Calculated properties

Crystal; Symmetry; Case; Theory; Remark; Result
CH2N adsorbate on RuAl(100), Al-terminated; -; -; RPBE//rev-vdW-DF2; the same calculation in rev-vdW-DF2 missed its lab check; formation energy taking CH4(g), NH3(g) and H2(g) as reference states 1.60 eV
reaction W(CO)3(PH3)(g) → W(CO)3(g) + PH3(g); -; -; PBE0-D3(BJ)//ωB97X-D3(BJ); not checked against measurements; dissociation energy at 0 K 1.64 eV
methyl-terminated amorphous SiO2 with residual OH (2.8 Si-CH3 and 1.4 OH per nm²), a model of SiOCH; -; (dimethylamino)dimethyl(octyl)silane adsorbed, 2.90 nm² cell; optB88-vdW//r2SCAN+rVV10; "not checked against measurements; one patch of a glass that a learned potential made; the slab may have a lower form"; molecular adsorption energy (negative if bound) -1.41 eV
clean (110) facet of Mo; -; "reaction MoOCl4 → MoOCl3* + Cl* at a full inhibitor layer of aniline (bound by aniline → C6H6N* + ½ H2; 2.6 per nm²), 1.54 nm² cell"; r2SCAN+rVV10; the inhibitors move aside, over an unknown barrier; "shorter reacting Mo-Cl distance at the transition state 2.53 Å; max of the two reacting Mo-Cl distances at the TS 2.78 Å; transition-state Mo–Mo separation at the reaction centre 2.91 Å"
near-interface As dangling bond back-bonded to one Al, one Ga and one In in Al2O3/As-terminated In0.5Ga0.5As(001); -; 1.1 Å into the In0.5Ga0.5As from interface 1, the upper As-terminated (001) face of In0.5Ga0.5As against Al2O3, total charge 0, reaction: As-H → bare As + H on a nearby anion; HISS + transition-state theory with a kT/h prefactor; "one path at one site in one model; not checked against measurements"; "log₁₀ of the forward reaction rate (s⁻¹) including zero-point energy at 125 °C 1.7; log₁₀ of the forward reaction rate (s⁻¹) including zero-point energy at 400 °C 6.5"
Si(100)-(2×1), with one H on each dimer atom; -; reaction Si-H* + BuSH → Si-SBu* + H2 (BuSH = butanethiol), 1.18 nm² cell, gas at 10 Pa; transition-state theory on optB88-vdW//r2SCAN+rVV10; "r2SCAN+rVV10 missed its lab check on sticking probabilities; with estimated vibrations"; "log10 of the net turnover frequency in s⁻¹ at 150 °C, neglecting competing reactions -14.1; log10 of the net turnover frequency in s⁻¹ at 250 °C, neglecting competing reactions -11.5; log10 of the net turnover frequency in s⁻¹ at 350 °C, neglecting competing reactions -9.7; log10 of the net turnover frequency in s⁻¹ at 450 °C, neglecting competing reactions -8.4"
indium zinc oxide (amorphous, 1 In per 2 Zn); -; "O atom (bonded to 4 Zn; 3.03 Å from the defect) at an O vacancy (charge +2; the missing O was bonded to 1 In and 3 Zn; nearest metals In at 2.3 Å, Zn at 2.4 Å, Zn at 2.5 Å, Zn at 2.7 Å and Zn at 3.3 Å)"; DFT-r2SCAN; "not checked against measurements; a learned potential made the glass; without the cell's charged background, about 0.2 eV higher per unit of positive charge; with the core hole its sign may differ"; "initial-state O 1s core-level binding energy shift relative to the O average in the defect-free film 0.09 eV; defect-induced initial-state shift in the O 1s binding energy of the same atom 0.14 eV"
first intermediate in the aqueous cleavage of the Hf-O bond of Hf(OH)3-OTi(OH)3 (a cluster model of doped or mixed HfO2) by HF2⁻; -; "3 further explicit waters, etchant at 1 mol/L, a path on which the metal first binds the new group; at this point: with the bond whole and a new group other than water on the metal"; ωB97M-V/SMD//B3LYP-D4; -; "WBI of the Hf–O bond to the leaving group 0.58; IAO net charge q(Hf) of the central atom 1.73 e; partial charge on the leaving oxygen from intrinsic atomic orbital analysis -0.78 e; Wiberg bond order of the new Hf–F bond 0.66"
Al on Ru's site in a stack of amorphous HfO2 between Ru(0001) electrodes; -; in the electrode's outer plane at interface 1, at a site bonded to 1 Hf + 9 Ru, 10.5×10¹³ per cm²; DFT-r2SCAN; "one site in one model; only its sign was checked against measurements"; electron Schottky barrier shift (positive if the effective work function rises) -0.06 eV
β-ZrF4(-111); -; reaction Zr* + 4 F* + Hacac(g) → Zr vacancy + ZrF3(acac)(g) + HF(g) at a top Zr atom (originally bonded to 6 F), 1.80 nm² cell; HSE06-D3(BJ)//r2SCAN+rVV10; r2SCAN+rVV10 missed its lab check on which materials etch; energy of the overall reaction per atom removed 2.19 eV
uncovered (110) face of tungsten; -; "surface W atom (bonded to 10 W, and to 2 C of the adsorbate; 0.1 Å above the adsorbate-free surface's top heavy atom) beside intact adsorbed hexafluoroacetylacetone (enol), coverage 0.88 per nm²"; r2SCAN on r2SCAN+rVV10 geometries; -; "atoms-in-molecules (AIM) charge on W in the ground state 0.26 e; Bader charge on core-ionised W, counting the hole's positive charge -0.32 e"
single Hf atom on freestanding GaS monolayer with one S vacancy in the top S layer; -; -; rev-vdW-DF2 on r2SCAN+rVV10 geometries; "not checked against measurements; a trap on the path costs more to leave; from below, a trap on the path costs more to leave; assumes that the spin changes freely; leaving the opening costs more"; "top-to-bottom penetration barrier (E_b) from the as-landed adsorbed state 2.07 eV; penetration barrier from below, relative to the landing site 0.18 eV"
Al(100) substrate with a pseudomorphic Ni coating; -; 2 monolayers; r2SCAN+rVV10; -; "work function, φ 4.61 eV; shortest distance between the first layer and substrate Al atoms 2.44 Å; abs(μ_spin) per atom (Hirshfeld, top layer) 0.89 Bohr magnetons; top-layer d-band centroid relative to the Fermi energy -1.56 eV"
SiH2(NMe2)2 adsorbed on bare anatase TiO2(101); -; coverage 0.86 per nm², intact; r2SCAN+rVV10 in VASP; "not checked against measurements; partly dissociated, with a bond stretched by over 18%"; adsorption energy, negative when adsorption is favourable -1.63 eV
Zr on W's site beside O on Se's site in free-standing monolayer 2H-WSe2; -; -; DFT-HSE06; "the spin is unsure; may be a broken-symmetry spin state; such sites, shapes and spins missed their lab check"; total magnetic moment (spin only) in charge state 0 0.0 Bohr magnetons
HfPtAl; P-62c; r2SCAN structure; PBEsol + Boltzmann transport with a constant mean free path; "the same calculation in r2SCAN missed its lab check; so anisotropic that a polycrystal's value can lie far from the mean"; "295 K ordinary Hall coeff. (low field, B along a, − for electrons, + for holes) 2.49 ×10⁻¹⁰ m³/C; weak-field ordinary Hall constant at 295 K for a c-axis field (positive if hole-like) 21.7 ×10⁻¹⁰ m³/C; low-field ordinary Hall constant at 295 K, averaged over field directions (positive if hole-like) 8.89 ×10⁻¹⁰ m³/C"
oxygen vacancy (V_O) in the vicinity of the HfO2/Si(001) interface; -; 3.2 Å into the amorphous HfO2 from interface 2, the lower (001) face of Si against HfO2, at a site bonded to 3 Hf; DFT-r2SCAN; "one site in one model; shallow levels aren't counted; a lower structure may be missing"; "stable charge state q for E_F = E_V (Si) 2 e; stable charge state at the Si CBM 1 e"
low-density a-InGaZnO4 (ρ = 4.75 g/cm³); -; "In atom (neighbours O at 2.01, 2.06, 2.07 and 2.10 Å; nearest metal Zn at 3.25 Å; 4.76 Å from the defect) at an O vacancy (charge +1; the missing O was bonded to 2 In and 1 Ga; nearest metals Ga at 1.7 Å, In at 2.3 Å, In at 2.3 Å, Ga at 3.3 Å and Zn at 3.3 Å)"; DFT-r2SCAN; "not checked against measurements; a learned potential made the glass; this method's Ga and In couplings were 30 to 70% too small in two measured radicals; the isotropic part lacks core polarization; this form is never the stable one in HSE06"; "isotropic hyperfine interaction with the indium-115 nucleus 205 MHz; smallest-magnitude principal value of the ¹¹⁵In hyperfine tensor 200 MHz; principal hyperfine parameter A_ii of ¹¹⁵In (second largest in magnitude) 200 MHz; ¹¹⁵In A-tensor principal value (largest by absolute value) 214 MHz"
HF2⁻-mediated Ge–O bond scission in the GeO2 model cluster Ge(OH)2F-OGe(OH)3 in water; -; 3 further explicit waters, etchant at 1 mol/L, associative path; LC-ωPBE-D3(BJ)/SMD//B3LYP-D4; "this method missed its lab check; in ωB97M-V/SMD it lies below a neighboring minimum, so is no barrier from that side"; Gibbs free energy of TS3 (H transfer) relative to the separated reactants at 25 °C -8.2 kJ/mol
osmium; #194; vacancy-trapped hydrogen, vacancies in equilibrium, under 1 bar of H2, if no compound forms; PBEsol on rescaled r2SCAN geometries; not checked against measurements; "log10 of the equilibrium concentration of dissolved H in atoms per host atom at 100 °C -48.0; log10 of the equilibrium concentration of dissolved H in atoms per host atom at 400 °C -28.0; log10 of the equilibrium concentration of dissolved H in atoms per host atom at 800 °C -18.7"
barium niobium oxide BaNb7O9; #123; r2SCAN structure; DFT-PBEsol; -; v_F (Fermi-surface average) 4.51 ×10⁵ m/s
TiCl4 adsorbed on AlN(10-10), with one F on each top Al and one H on each top N; -; coverage 1.08 per nm², intact; HSE06-D3//r2SCAN+rVV10; not checked against measurements; adsorption energy, negative when adsorption is favourable -0.97 eV
(Ga, Cl) co-doped rutile TiO2 with 1 Ga replacing Ti and 1 Cl replacing O in 8 formula units; -; lowest arrangement found, stress-free, space group Cm, the ideal rutile cell's axes a ≤ b, single domain at 0 K and fixed strain; DFT-PBEsol; "the same calculation in r2SCAN+rVV10 missed its lab check; the cell is polar, so this may be a frozen ferroelectric's response; undoped rutile TiO2 comes out much too soft"; "average static dielectric constant 85.5; a-axis static dielectric constant 86.9; b-axis static k value 86.9; static permittivity ε_c 82.5"
cobalt disilicide; #225; unsupported 1.23-nm-thick nanosheet with (111) faces, made, 12 atomic layers, both faces Si-terminated and cut 0.77 Å above the next Co layer, with 8.2 N atoms/nm² adsorbed in an ordered layer on the top face; DFT-r2SCAN; the adsorbed layer is unstable against desorbing as molecules; "adsorption height of N relative to the highest film atom 0.49 Å; closest contact distance from adsorbed nitrogen to any silicon atom 1.74 Å; closest contact distance from adsorbed nitrogen to any cobalt atom 1.91 Å"